First-principles data

MoGaO2 in R-3m by LDA → density of states within about 0.2 eV of the Fermi level 0.372 states/eV per atom, mean Fermi velocity 6.053 10⁵ m/s
AmI3 in P63/m by HSE06 (remark: doubtful) → calculated band gap 0.59 eV
VReFe4 in F-43m by SCAN (remark: doubtful: it includes the strain energy of another functional's geometry) → formation energy 0.07 eV per atom
MoCo₄Pt in F4̄3m, cubic, (001) plane strained biaxially by +2% by EAM (force field) → volume 12.8 Å³ per atom
Zr₂Hf₂S₇Se in Cm, monoclinic, at 8 GPa by CAM-B3LYP → calculated band gap 3.18 eV
SnAt2 in P63mc by mBJ+SOC → mean electron effective mass 0.19 electron masses
NbGe₂O₆ in P3̄1m, trigonal by WC (remark: doubtful: it includes the strain energy of another functional's geometry) → formation energy -1.93 eV per atom
Ta₂SnSe₄ in Imm2, orthorhombic by GGA-PBEsol → volume 22.8 Å³ per atom
SnZrO₃ in P4mm, tetragonal, +1% [110] uniaxial strain, lateral dimensions fixed by rSCAN → hole mass (harmonic mean over directions) 0.554 m_e
ReTe₂ in P6₃/mmc, hexagonal by LDA → density of states within about 0.2 eV of the Fermi level 0.805 states/eV per atom
Ta₈Nb₃ in C2/m, monoclinic, (001) plane strained biaxially by -3% by r²SCAN → lattice constant a 15.07 Å, lattice constant b 4.523 Å, lattice constant c 5.687 Å, density 14.79 g/cm³, mean distance to the nearest neighbour 2.787 Å, shortest distance from Nb to its first shell of neighbours 2.775 Å
LaCu₂Ga in P6₃/mmc, hexagonal by PET-OMat-S (machine-learned potential) → formation energy -0.35 eV per atom